Simulation summary

InGaZnO4 in R3m, Pt incorporated on the Zn sublattice, site fraction 1/4; r2SCAN+rVV10; calculated energy of the lowest unoccupied state relative to the highest occupied state 0.285 eV
In3Ga2As4Sb in Cm; r²SCAN; calculated energy of the lowest unoccupied state relative to the highest occupied state 0.192 eV
Cu2HgSnTe4 in I-42m, V substituting for Hg, 1 in 4; SOGGA (remark: doubtful: the moment doesn't fit the electron count, so bands are partly filled on this k-mesh); calculated energy of the lowest unoccupied state relative to the highest occupied state 0.000 eV
Ga4Al2P3Sb3 in Pm, Si incorporated on the Ga sublattice (next to 1 P and 3 Sb), site fraction 1/8; PBEsol+D3(BJ); calculated energy of the lowest unoccupied state relative to the highest occupied state 0.000 eV
Ti3Al in P63/mmc, Pb substituting for Ti, 5.56% Pb; GGA-PBEsol; calculated energy of the lowest unoccupied state relative to the highest occupied state 0.000 eV
Y5Sc3As8 in R-3m; HSE; calculated energy of the lowest unoccupied state relative to the highest occupied state 0.000 eV
SrPdF5 in C2/c, Ir incorporated on the Pd sublattice, site fraction 1/4; r2SCAN+D3(BJ)-ATM; calculated energy of the lowest unoccupied state relative to the highest occupied state 0.000 eV
In4Al3PAs6 in R3m, Hg incorporated on the In sublattice (site 1 of 4), site fraction 1/12; HSE; calculated energy of the lowest unoccupied state relative to the highest occupied state 0.000 eV
stannite-type Cu2ZnGeTe4; PBEsol+U; calculated energy of the lowest unoccupied state relative to the highest occupied state 0.000 eV
CaMnF6 in R-3, neutral native Mn interstitial, 32-atom simulation cell; HSE; calculated energy of the lowest unoccupied state relative to the highest occupied state 0.249 eV; total magnetization of the cell 19 μB; largest on-site spin moment 4.108 μB
chalcopyrite ZnSnAs2, W incorporated on the Zn sublattice, site fraction 1/8; HSE; calculated energy of the lowest unoccupied state relative to the highest occupied state 0.000 eV
In3Ga2P2Sb3 in C2, Cd substituting for In (site 1 of 2), 1 in 9; WC; calculated energy of the lowest unoccupied state relative to the highest occupied state 0.000 eV